Computed values

formula & space group & functional & remark & formation energy [eV per atom] \\
\hline
LaIrIn$_3$ & I4mm & HSE06 & - & -0.5 \\
Sr$_2$NiAuP$_2$ & P$\bar{6}$m2 & PET-OMat-S (machine-learned potential) & - & -0.8 \\
TaWCN & Pmm2 & PET-OMat-S (machine-learned potential) & - & -0.7 \\
stannite Ag$_2$ZnSnS$_4$ & - & PET-MAD-S 1.6 (machine-learned potential) & - & -0.5 \\
ordered Rb$_{0.5}$Cs$_{0.5}$InSe$_2$ & P$\bar{6}$m2 & PBEsol & - & -0.8 \\
tetragonal YCuInGa4 & P4/mmm & AM05+SOC & doubtful: it includes the strain energy of another functional's geometry & -0.3 \\
Y3Ge2 & R-3m & HSE06+D3(BJ) & - & -0.6 \\
KLi2Sb & Amm2 & LDA & - & -0.6 \\
V2Al & Cmcm & LDA & - & -0.2 \\
Ga$_5$N$_4$Sb & Imm2 & r²SCAN+SOC & doubtful: it includes the strain energy of another functional's geometry & -0.3 \\
Al$_4$As$_3$Bi & P$\bar{4}$3m & HSE06 & - & -0.4 \\
Na$_2$MnSnI$_6$ & R3 & HSE06 & - & -1.0 \\
ZrGe$_2$O$_6$ & Cm & MACE-MPA-0 (machine-learned potential) & doubtful & -2.3 \\
SrMgPt$_2$Al & I$\bar{4}$m2 & PBEsol & - & -0.8 \\
Hg$_3$PI$_3$ & Pm & HSE06 & - & -0.3 \\
YAlSbAsO$_8$ & I$\bar{4}$m2 & r²SCAN & - & -2.2 \\